According to DFT-r2SCAN, cobalt impurity at the CSL Σ9 (114)[1-10] symmetric tilt boundary in fcc copper (solute at its minimum-energy site, area per solute 1.08 nm²) has a distance from the Co solute to the nearest Cu atom of 2.53 Å, a Bader charge of the Co solute of 0.24 e, a Hirshfeld magnetic moment on the Co solute atom of 1.90 μ_B and a Voronoi volume V$_{V}$ of solute Co of 12.6 Å3.